Within DFT (PBE), InAl₂Ga₃N₆ (space group Cm) is found to have a mean electron effective mass of 0.19 electron masses. Within DFT (PBEsol), AlInGa₂O₆ (space group R3) is found to have a mean electron effective mass of 0.24 electron masses. Within DFT (PBEsol), K₁₀Au₂AsP₃ (space group P3m1) is found to have a mean electron effective mass of 0.27 electron masses. LuBiV₂O₈ (space group I4̄) was studied in mBJ, where its mean electron effective mass equals 3.08 electron masses. Within DFT (PBEsol), magnesium antimonide (Mg₃Sb₂) (space group Pn3̄m) is found to have a mean electron effective mass of 0.22 electron masses. Within DFT-LDA, CaHfO₂F₂ (space group R3m) is found to have a mean electron effective mass of 3.74 electron masses. Within DFT (PBEsol), Sc3InO6 (space group Pc) is found to have a mean electron effective mass of 0.57 electron masses. Ge4SSeTe2 (space group Pm) was studied in DFT-LDA (remark: doubtful: the gap is so narrow that the bands may be inverted), where its mean electron effective mass equals 0.18 electron masses. Sn2PtS2Se4 (space group Cm) was studied in GLLB-SC, where its mean electron effective mass equals 0.35 electron masses. A sheet of PbO (space group Pmn21) (3 layers) was studied in DFT-LDA (remark: doubtful: the k-points may have missed a band edge, or a crossing of bands), where its mean electron effective mass equals 0.26 electron masses. GaAlSb₂ (space group Pmc2₁) was studied in DFT (PBEsol), where its mean electron effective mass equals 0.13 electron masses. A freestanding sheet of LiO₄I (space group I4₁/a) (1 ML) was studied in PBE+D3(BJ), where its mean electron effective mass equals 1.07 electron masses.